{"formula": "KNaAl2Te4", "sg": "I422", "case": "-1.5% uniaxial strain along [001]", "xc": "DFT (PBEsol)", "average strain perpendicular to the loading direction [%]": 0.313}
{"formula": "Ga4PBi2Sb", "sg": "I-42m, #121", "case": "[001] axis strained uniaxially by +4.5%", "xc": "DFT (PBEsol)", "average strain perpendicular to the loading direction [%]": -1.349}
{"formula": "CuCoBa2O6", "sg": "P-3m1, #164", "case": "[0001] axis strained uniaxially by -3%", "xc": "DFT (PBEsol)", "remark": "doubtful", "average strain perpendicular to the loading direction [%]": 0.569}
{"formula": "smithsonite (zinc carbonate)", "case": "[1-100] axis strained uniaxially by +0.5%", "xc": "DFT (PBEsol)", "average strain perpendicular to the loading direction [%]": -0.171}
{"formula": "MoWSTe3", "sg": "P3m1, #156", "case": "[11-20] axis strained uniaxially by +1%", "xc": "rev-vdW-DF2", "average strain perpendicular to the loading direction [%]": -0.205}
{"formula": "ErCsSe4", "sg": "P4/nbm, #125", "case": "[001] axis strained uniaxially by +1.6%", "xc": "DFT (PBEsol)", "remark": "not the ground state", "average strain perpendicular to the loading direction [%]": -0.269}
{"formula": "24R-silicon carbide", "sg": "R3m, #160", "case": "[1-100] axis strained uniaxially by +1.2%", "xc": "DFT (PBE)", "average strain perpendicular to the loading direction [%]": -0.166}
{"formula": "Cr2GaC MAX phase", "sg": "P63/mmc", "case": "+1.5% uniaxial strain along [1-100]", "xc": "DFT (PBEsol)", "average strain perpendicular to the loading direction [%]": -0.345}
{"formula": "MgZnSe2", "sg": "R3m", "case": "+1% uniaxial strain along [11-20]", "xc": "DFT (PBEsol)", "average strain perpendicular to the loading direction [%]": -0.323}
{"formula": "WMoSSe3", "sg": "P3m1", "case": "-1.6% uniaxial strain along [11-20]", "xc": "PBE+D3(BJ)", "average strain perpendicular to the loading direction [%]": 0.275}
{"formula": "Pt2SnS3Se3", "sg": "P3m1, #156", "case": "[11-20] axis strained uniaxially by +0.75%", "xc": "r²SCAN+D3(BJ)", "average strain perpendicular to the loading direction [%]": -0.330}
{"formula": "Ta2NbTi2C5", "sg": "R3m, #160", "case": "[1-100] axis strained uniaxially by -1%", "xc": "DFT (PBEsol)", "average strain perpendicular to the loading direction [%]": 0.236}
{"formula": "Dion–Jacobson layered perovskite Nb2LaCsO7", "case": "[001] axis strained uniaxially by +2.25%", "xc": "DFT (PBEsol)", "average strain perpendicular to the loading direction [%]": -0.398}
{"formula": "Sr4As2O", "sg": "I4/mmm, #139", "case": "[110] axis strained uniaxially by +1.5%", "xc": "DFT (PBEsol)", "average strain perpendicular to the loading direction [%]": -0.358}
{"formula": "BiLa2FeO6", "sg": "R-3, #148", "case": "[1-100] axis strained uniaxially by -0.8%", "xc": "r2SCAN meta-GGA", "average strain perpendicular to the loading direction [%]": 0.281}
{"formula": "CoSc6Te2", "sg": "P-62m, #189", "case": "[0001] axis strained uniaxially by -1%", "xc": "DFT (PBEsol)", "average strain perpendicular to the loading direction [%]": 0.261}
{"formula": "PdNiIn3", "sg": "P3m1", "case": "+0.75% uniaxial strain along [11-20]", "xc": "DFT (PBEsol)", "average strain perpendicular to the loading direction [%]": -0.236}
{"formula": "AlFeBi2O6", "sg": "R3, #146", "case": "[0001] axis strained uniaxially by -0.5%", "xc": "DFT (PBEsol)", "remark": "not the ground state", "average strain perpendicular to the loading direction [%]": 0.077}
{"formula": "AlGa3O6", "sg": "R3, #146", "case": "[1-100] axis strained uniaxially by +1.2%", "xc": "DFT (PBEsol)", "average strain perpendicular to the loading direction [%]": -0.351}
{"formula": "GaIn2Li4As", "sg": "R-3m, #166", "case": "[11-20] axis strained uniaxially by +0.8%", "xc": "DFT (PBEsol)", "average strain perpendicular to the loading direction [%]": -0.263}
{"formula": "TiMoN", "sg": "I-4m2", "case": "-1% uniaxial strain along [001]", "xc": "DFT (PBEsol)", "average strain perpendicular to the loading direction [%]": 0.245}
{"formula": "AgAlS2 (silver aluminum sulfide)", "sg": "P3m1, #156", "case": "[1-100] axis strained uniaxially by +1%", "xc": "DFT (PBEsol)", "average strain perpendicular to the loading direction [%]": -0.256}
{"formula": "Nb3V3As2", "sg": "R32", "case": "-0.8% uniaxial strain along [11-20]", "xc": "DFT (PBE)", "average strain perpendicular to the loading direction [%]": 0.244}
{"formula": "MoZr2N3", "sg": "P-3m1, #164", "case": "[0001] axis strained uniaxially by -1.6%", "xc": "DFT (PBEsol)", "average strain perpendicular to the loading direction [%]": 0.611}